DFT results

AgF2K [P63/mmc], (11-20) in-plane biaxial strain of -3% / DFT-PBEsol / ε(0): 8.5
Au3BaGe [I4mm] / DFT-PBEsol / electronic density of states near the Fermi level (within about 0.2 eV): 0.395 states/eV per atom / direction-averaged ω_p: 3.803 eV / Drude plasma frequency for light polarized in the basal plane: 3.772 eV / c-axis unscreened plasma energy: 3.864 eV / orientation-averaged ρλ product: 20.42 10⁻¹⁶ Ω m² / resistivity–mean free path product in the basal plane: 20.21 10⁻¹⁶ Ω m²
AuNa4P2Rb [R-3m] / DFT-PBEsol / electron effective mass: 0.54 m0
As6Ga5In3P2 [R3m], (0001) in-plane biaxial strain of +1.6% / DFT-r2SCAN (remark: without LO-TO splitting) / highest optical phonon frequency at Γ: 359 cm⁻¹
Mg2O6SiSn [C2/m] / HSE06+BSE / RI at 589 nm (incl. excitons): 1.907
BaIr2Ni [R3m] / DFT-HSE06 / electronic density of states near the Fermi level (within about 0.2 eV): 0.493 states/eV per atom / average Fermi velocity: 1.327 10⁵ m/s
K2Au2SeS3 [Amm2] / DFT-PBEsol / V/N: 24.9 Å³ per atom
Al3CaFe2 [P4/mmm], [110], [001] shear strain component = +3.38% / DFT-r2SCAN / mean nearest-neighbour distance: 2.628 Å / shortest center-to-vertex distance in the Ca coordination polyhedron: 3.108 Å / maximum distance from Ca to its first-shell neighbors: 3.270 Å
copper (Cu) [Fm-3m], [001], [110] shear strain component = +1.8% / DFT-r2SCAN / mean nearest-neighbour distance: 2.514 Å / shortest center-to-vertex distance in the Cu coordination polyhedron: 2.514 Å / maximum distance from Cu to its first-shell neighbors: 2.546 Å
Ba2La3N3O3Sr [Cm] / r2SCAN+D3(BJ) / V/N: 19.1 Å³ per atom
LaCu2GaGe [I4mm] / PET-OMAD-S (machine-learned potential) / second-order elastic constant C44: 26.24 GPa / Poisson's ratio (Hill): 0.335 / v_L (polycrystal): 4.196 km s⁻¹ / S-wave velocity of the polycrystalline material: 2.092 km s⁻¹ / Debye temperature derived from elastic moduli: 268.0 K
FePt2Sb [I4/mmm] / SevenNet-l3i5 (machine-learned potential) / V/N: 16.1 Å³ per atom
Ti7Ge [Pm-3] / DFT-r2SCAN / theoretical electronic band gap: 0.00 eV
MnW3 [Cmmm] / PET-OMat-S (machine-learned potential) (remark: without LO-TO splitting) / highest optical phonon frequency at Γ: 271 cm⁻¹
Al6AsN5 [P31m] / PET-OMat-S+D3(BJ) (machine-learned potential) / V/N: 11.9 Å³ per atom
Nb4Ru [R-3m] / DFT-r2SCAN / crystallographic density D_x: 9.251 g/cm³ / mean nearest-neighbour distance: 2.760 Å / a-axis length: 4.591 Å / unit cell dimension c: 13.95 Å / mean interatomic distance between niobium and its 4 nearest neighbouring atoms: 2.783 Å
HfO2 [P42/nmc], +4.5% uniaxial strain along [001] / DFT-PBEsol / min. optical phonon freq. at Γ (imag. as negative): 51.20 cm⁻¹
Al3Au2CuHfTi2 [Amm2] / DFT-PBEsol / Debye temperature derived from elastic moduli: 345.9 K
K2O8PbS2 [R-3m] / RS-DDH / theoretical electronic band gap: 7.58 eV
CdMg2S2Te3Zn2 [Cm] / DFT-HSE06 (remark: doubtful: it includes the strain energy of another functional's geometry) / mixing energy relative to CdZn4S2Te3 and CdMg4S2Te3 in the Cm structure: 23.49 meV per atom
PtSn2Ti6 [P-62m] / BEEF-vdW / electronic density of states near the Fermi level (within about 0.2 eV): 1.001 states/eV per atom
GeMgSe4Zn [I-4] / SevenNet-l3i5 (machine-learned potential) / V/N: 26.0 Å³ per atom
GeNa2SeTe [P21/m] / SevenNet-0 (machine-learned potential) / V/N: 29.6 Å³ per atom
AgCu2 [I4/mcm] / DFT-PBEsol / crystallographic density D_x: 8.891 g/cm³ / mean nearest-neighbour distance: 2.444 Å / a-axis length: 5.641 Å / unit cell dimension c: 5.516 Å / mean distance d_avg of the 15 nearest atoms from the Cu site: 2.938 Å
Na4Be4AsP3 [I4mm] / AM05 (remark: doubtful: it includes the strain energy of another functional's geometry) / mixing energy relative to NaBeP and NaBeAs in the P4/nmm structure: 1.810 meV per atom
boron monoselenide (BSe) [P-3m1] / r2SCAN+D3(BJ) / V/N: 16.4 Å³ per atom
cesium hexafluoroaurate (CsAuF6) [R-3m], (0001) in-plane biaxial strain of -1% / DFT-PBEsol / min. optical phonon freq. at Γ (imag. as negative): -32.99 cm⁻¹
AgAuCu2Sn2 [I4mm], [110], [001] shear strain component = +1.8% / vdW-DF-cx / electronic density of states near the Fermi level (within about 0.2 eV): 0.303 states/eV per atom / E(ε) − E(0): 0.227 meV per atom / shear stress component: 0.207 GPa
AlBTe4Zn [I-4] / DFT (LDA) / formation energy per atom: -0.14 eV atom⁻¹
CsLi2RbSe2 [P4mm], in the unit cell of CsRbLi2S2 / GW (G0W0@HSE06) / theoretical minimum direct energy gap: 4.445 eV
NbO6Pb2Ti [P4/mmm], (001) in-plane biaxial strain of +1% / DFT-r2SCAN / electronic density of states near the Fermi level (within about 0.2 eV): 0.248 states/eV per atom / E(ε) − E(0): 2.889 meV per atom / average of the two in-plane principal stresses (tension taken as positive): 3.517 GPa
C8Lu [P6/mmm] / MACE-MPA-0 (machine-learned potential) / min. optical phonon freq. at Γ (imag. as negative): 94.12 cm⁻¹